Crystal	System	Method	Remark	Result
interstitial-type H defect near the boundary of non-crystalline Al2O3 on non-crystalline InGa3Zn2O8	on the a-InGa3Zn2O8 side, 0.9 Å from interface 1, bonds: 1 O at charge +1, 1 Ga and 1 Zn at charge -1	hybrid DFT (HSE06)	one site in one model; one charge is only metastable; the glass itself may hold the carrier; its depth differs with its charge; this method missed its lab check	ε(+1/-1) − E_VBM, a-InGa3Zn2O8 3.66 eV; depth of the (+1/-1) defect level below the conduction band edge of amorphous InGa3Zn2O8 -0.80 eV; ε(+1/-1) − E_VBM, a-Al2O3 3.41 eV; depth of the (+1/-1) defect level below the conduction band edge of amorphous Al2O3 2.03 eV
vacant O site near the boundary between non-crystalline HfO2 and non-crystalline InGa3Zn2O8	a-InGa3Zn2O8 side of interface 1, d = 1.4 Å	DFT (r2SCAN)	one site in one model; a metastable level in HSE06; the glass itself may hold the carrier; includes a wider rearrangement of the stack; the same calculation in HSE06 missed its lab check	ε(+1/0) − E_VBM, a-InGa3Zn2O8 1.42 eV